First-principles data

Within DFT (r2SCAN), Ba3Sc2TeO9 (P63mc) is found to have an ab-plane effective electron mass of 1.1 m_e and an effective mass of electrons along the crystallographic c axis of 0.98 m_e.
Within r²SCAN+rVV10, C8H18N2O4 (P-1) is found to have a ΔHf of -0.44 eV atom⁻¹.
Within r²SCAN+U, SrMnO2Br (Cmcm) is found to have a hole effective mass along the c axis of 2.5 m_e, a hole effective mass along the b axis of 22 m_e and a hole mass along the a-axis of 23 m_e.
Within r²SCAN+U, CoRh2TeO8 (Cmmm) is found to have a Vzz at the Te nucleus of 2.35 ×10²¹ V/m² and a Te-site field-gradient asymmetry parameter of 0.56.
CuAlCr4Se8 (F-43m) was studied in DFT (r2SCAN), where its B/G ratio equals 2.08, its longitudinal speed of sound equals 4.95 km/s, its speed of sound (transverse waves) equals 2.68 km/s, its average speed of sound equals 2.99 km/s, its θD equals 325 K and its κph,min equals 0.76 W/m·K.
Within r²SCAN+U, 6H-TlNiF3 is found to have an ab-plane effective electron mass of 1.5 m_e and an effective mass of electrons along the crystallographic c axis of 1.8 m_e.
Within DFT (r2SCAN), Rh2VSi (Cmcm) is found to have a Bader partial charge averaged over Rh sites of -0.88 e, a Bader partial charge averaged over V sites of 1.18 e and a Bader partial charge averaged over Si sites of 0.57 e.
Within DFT (r2SCAN), ScZr4Ru (C2/m) is found to have a Vzz at the Sc nucleus of 1.37 ×10²¹ V/m², a Sc-site field-gradient asymmetry parameter of 0.89, a magnitude of e²qQ/h at the Sc site of 7.27 MHz, a frequency of the uppermost Sc NQR line of 1.43 MHz, a Vzz at the Ru nucleus of 7.76 ×10²¹ V/m² and a Ru-site field-gradient asymmetry parameter of 0.19.
NaAlP (C2/m) was studied in DFT (r2SCAN), where its ⟨V_Bader⟩(Na) equals 10.2 Å3, its ⟨V_Bader⟩(Al) equals 12.9 Å3 and its ⟨V_Bader⟩(P) equals 41.5 Å3.
Within DFT (r2SCAN), Ti2CoIr2PdAl2 (P-4m2) is found to have a ⟨V_Bader⟩(Ti) of 8.9 Å3, a ⟨V_Bader⟩(Co) of 14.4 Å3, a ⟨V_Bader⟩(Ir) of 25.2 Å3, a ⟨V_Bader⟩(Pd) of 18.2 Å3 and a ⟨V_Bader⟩(Al) of 5.8 Å3.
ZnTlSb (Pnma) was studied in r²SCAN+rVV10, where its ⟨V_Bader⟩(Zn) equals 16.8 Å3, its ⟨V_Bader⟩(Tl) equals 27.4 Å3 and its ⟨V_Bader⟩(Sb) equals 31.7 Å3.
Ti3Cu2Ga (P4/mmm) was studied in DFT (r2SCAN), where its lightness in the CIE L*a*b* color space equals 76, its colour parameter a* equals -1, its color parameter b* equals 0.00 and its C*ab equals 1.
Within DFT (r2SCAN), NbRhPt4 (Cmmm) is found to have a local magnetic moment on Rh of 0.21 μB.
Ho(CO3)(OH) (P212121) was studied in DFT (r2SCAN), where its hole mass along the a-axis equals 1.4 m_e, its hole effective mass along the b axis equals 5.7 m_e and its hole effective mass along the c axis equals 15 m_e.
ordered CaMg0.5Zn2.5 (Cmcm) was studied in DFT (r2SCAN), where its lightness in the CIE L*a*b* color space equals 87, its colour parameter a* equals 1, its color parameter b* equals 9 and its C*ab equals 9.
Within r²SCAN+rVV10, C6H6N4NiS2 (P212121) is found to have a hole mass along the a-axis of 4.7 m_e and a hole effective mass along the c axis of 18 m_e.